{"formula": "RuAl (CsCl structure) Σ3 (112)[11̄0] STGB containing Al substituted for Ru", "case": "segregant areal density 1.15 nm^-2", "xc": "r2SCAN + Landauer transport", "remark": "this method missed its lab check on pure metals' clean boundaries; may not be converged", "specific resistance added to the clean boundary's [fΩ m²]": 0.226, "specific resistance [fΩ m²]": 0.882, "mean electron reflection probability [%]": 54.5, "Landauer conductance per area [×10¹⁵ S/m²]": 0.6187}
{"formula": "Si substituting for Al at the Σ9 (221)[1-10] symmetric tilt grain boundary in CsCl-type NiAl", "case": "1.35 solute atoms per nm²", "xc": "LAK + Landauer transport", "remark": "the same calculation in r2SCAN missed its lab check on pure metals' clean boundaries; a lower structure may exist; may not be converged", "specific resistance added to the clean boundary's [fΩ m²]": -0.060, "specific resistance [fΩ m²]": 1.12, "mean electron reflection probability [%]": 54.2, "Landauer conductance per area [×10¹⁵ S/m²]": 0.4849}
{"formula": "Sn on the Si site at the (110) twin boundary in MnP-type NiSi", "case": "segregant areal density 2.94 nm^-2", "xc": "LAK + Landauer transport", "remark": "the same calculation in r2SCAN missed its lab check on pure metals' clean boundaries; may not be converged", "specific resistance added to the clean boundary's [fΩ m²]": 0.28, "specific resistance [fΩ m²]": 1.46, "mean electron reflection probability [%]": 46.7, "Landauer conductance per area [×10¹⁵ S/m²]": 0.3195}
{"formula": "Mn at a (101̄2)[12̄10] STGB in hcp Ru", "case": "occupying Ru lattice sites, 1.46 solutes per nm²", "xc": "PBEsol + Landauer transport", "remark": "the same calculation in r2SCAN missed its lab check on pure metals' clean boundaries; what a magnetic solute adds depends strongly on the functional; the functionals differ on the solute's moment; may not be converged", "specific resistance added to the clean boundary's [fΩ m²]": -0.013, "specific resistance [fΩ m²]": 0.532, "mean electron reflection probability [%]": 48.0, "Landauer conductance per area [×10¹⁵ S/m²]": 0.9022}
{"formula": "solute N at the Σ11 (332) [11̄0] symmetric tilt boundary of a bcc Mo bicrystal", "case": "interstitial, 1.07 solute atoms/nm²", "xc": "LAK + Landauer transport", "remark": "the same calculation in r2SCAN missed its lab check on pure metals' clean boundaries; may not be converged", "specific resistance added to the clean boundary's [fΩ m²]": 0.023, "specific resistance [fΩ m²]": 0.980, "mean electron reflection probability [%]": 53.2, "Landauer conductance per area [×10¹⁵ S/m²]": 0.5421}
{"formula": "nickel-containing Σ = 3 (112)[11̄0] symmetrical tilt boundary in face-centred cubic Cu", "case": "occupying Cu lattice sites, 3.19 solutes per nm²", "xc": "LAK + Landauer transport", "remark": "the same calculation in r2SCAN missed its lab check on pure metals' clean boundaries; the solute hardly binds there; the solute's site lies off the boundary plane; may not be converged", "specific resistance added to the clean boundary's [fΩ m²]": 0.035, "specific resistance [fΩ m²]": 0.145, "mean electron reflection probability [%]": 14.0, "Landauer conductance per area [×10¹⁵ S/m²]": 0.9681}
{"formula": "interstitial H at the (011) twin boundary in C54 TiSi2", "case": "0.88 solute atoms per nm², with a the shortest axis and c the longest", "xc": "LAK + Landauer transport", "remark": "the same calculation in r2SCAN missed its lab check on pure metals' clean boundaries; may not be converged", "specific resistance added to the clean boundary's [fΩ m²]": -0.032, "specific resistance [fΩ m²]": 0.779, "mean electron reflection probability [%]": 32.4, "Landauer conductance per area [×10¹⁵ S/m²]": 0.4160}
{"formula": "Sc at the Σ5 [001] symmetric tilt grain boundary with (210) boundary plane in fcc Ir", "case": "occupying Ir lattice sites, 3.03 solutes per nm²", "xc": "PBEsol+SOC + Landauer transport", "remark": "the same calculation in r2SCAN missed its lab check on pure metals' clean boundaries; may not be converged", "specific resistance added to the clean boundary's [fΩ m²]": 0.174, "specific resistance [fΩ m²]": 0.670, "mean electron reflection probability [%]": 56.7, "Landauer conductance per area [×10¹⁵ S/m²]": 0.8469}